DFT results

[r2SCAN on HSE06 geometries] monoclinic HfO2 [P21/c], Ba on Hf's site next to Ti on Hf's site, charge -1, spin 1/2, about C1 symmetry, nucleus: Hf with 7 O at 1.98 to 2.31 Å, 2.23 Å from the atom with the most spin (remark: this charge is never the stable one; the isotropic part lacks core polarization): isotropic component of the ¹⁷⁷Hf hyperfine tensor = -16.6 MHz, ¹⁷⁷Hf anisotropic hyperfine parameter b (A∥ = a + 2b) = 0.55 MHz